DFT results

Compound, Symmetry, Case, lab value, Theory, Remark, Result
AlPd4Sc5, -, "(101) film, ~10 Å thick ({510} of the parent cubic lattice), outermost Pd replaced by Au", -, DFT-PBEsol, -, mean nearest-neighbour (NN) spacing 2.752 angstrom; z_max − z_min of the atomic positions 9.073 angstrom; distance from a substituted site to the nearest host atom in the film 2.753 angstrom
tetragonal Nb4ScLu3Si4, "I4mm, No. 107", -, -, hybrid DFT (HSE06), -, calculated energy gap 0.00 eV
orthorhombic Sc2Se, "Pnma, No. 62", "(100) surface, 10.8 Å thick film", -, hybrid DFT (HSE06), doubtful: it includes the strain energy of another functional's geometry, surface formation energy 0.85 J/m^2
tetragonal Ti4Zr, "I4/m, No. 87", "(110) surface, 13.9 Å thick film", -, DFT (r2SCAN), -, surface formation energy 2.00 J/m^2
Ag8Ge, I4/mmm, "(100) surface, 8.6 Å film", -, DFT (LDA), doubtful: it includes the strain energy of another functional's geometry, surface formation energy 1.27 J/m^2
NbRu2Al, Fm-3m, "Mn substituting for Nb, 1 in 8", -, rVV10, -, N(E) within ~0.4 eV of E_F 0.181 states/eV per atom; spin polarisation in the vicinity of the Fermi level 32.00 %; net spin magnetic moment per cell 2.051 μ_B; largest local spin magnetic moment μ_spin 2.539 μ_B
tetragonal AgCr2S4, "I41/amd, No. 141", "He_i[0], 28-atom supercell, referenced to the pure elements", -, DFT-PBEsol, "doubtful: the cell, or its vacuum, may be too small for this result", formation energy 2.36 eV
orthorhombic Au3Pd4, "Immm, No. 71", "(001) surface, 9.9 Å thick film", -, DFT (r2SCAN), -, work function Φ 4.77 eV
HfTiVSe6, Cm, "sheet, 1 layer", -, rVV10, -, enthalpy of formation -0.86 eV per atom
hexagonal Rh6CaGe3Sb, "P-6m2, No. 187", -, -, DFT (r2SCAN), -, unit-cell edge length a 7.313 angstrom; lattice constant c 3.834 angstrom
orthorhombic InZn2Mg5, "Fmmm, No. 69", -, -, DFT-PBEsol, -, N(E) within ~0.4 eV of E_F 0.390 states/eV per atom
rhombohedral CaKBr3, "R-3, No. 148", "(10-11) surface, 12.5 Å thick film", -, MS2, -, ionization potential 6.36 eV
NiAs-type MgSe, P63/mmc, "(11-20) surface, 11.5 Å film", "bulk MgSe (zinc blende, F-43m): band gap 4.05 eV (300 K)", DFT (r2SCAN), -, calculated energy gap 2.82 eV
thortveitite (Sc2Si2O7), -, "Se_Sc, on 1 of 8 sublattice sites", -, HLE17, doubtful, calculated largest E_g near the Fermi energy 1.481 eV
trigonal KCsSeF6, "P312, No. 149", "K_i[0], 27-atom supercell, referenced to the pure elements", -, DFT-PBEsol, -, formation energy -0.20 eV
monoclinic CdK2SbH, "P21/m, No. 11", "(100) surface, 21.2 Å thick film", -, PET-OMat-S (machine-learned potential), -, surface formation energy 0.11 J/m^2
Mo4S4Se3Te, Cm, "neutral Se vacancy (site 1 of 3), 24-atom cell, from the pure elements", -, rVV10, -, formation energy 2.66 eV
Ti4CoCu3, I4mm, "(100) surface, 8.6 Å film", -, r2SCAN+rVV10, -, N(E) within ~0.2 eV of E_F 0.792 states/eV per atom
La3In2Ga2, C2/m, -, -, HISS, -, N(E) within ~0.2 eV of E_F 0.598 states/eV per atom
Ba3MnN3, P63/m, -, -, DFT (r2SCAN), -, N(E) within ~0.4 eV of E_F 0.392 states/eV per atom; spin polarisation in the vicinity of the Fermi level 56.85 %; largest local spin magnetic moment μ_spin 1.222 μ_B
tetragonal Al5ZnCo4, "P4/mmm, No. 123", "(110) surface, 6.0 Å thick film", -, DFT (r2SCAN), -, work function Φ 4.79 eV
tetragonal Al3Ni2V, "P4/mmm, No. 123", "(110) surface, 3.9 Å thick film", -, DFT (r2SCAN), -, N(E) within ~0.2 eV of E_F 0.671 states/eV per atom
tetragonal Be4B, "P4/nmm, No. 129", "B_Be[0] (11-fold site), boron-rich, 40 atoms/cell", -, PET-OMat-S (machine-learned potential), -, formation energy 1.03 eV
orthorhombic GeS2, "Fdd2, No. 43", "(100) surface, 11.9 Å thick film", -, N12-SX, "doubtful: the cells may differ in a second way, such as a distortion that only some of them made, so their differences needn't come from the stated change", ionization potential 6.83 eV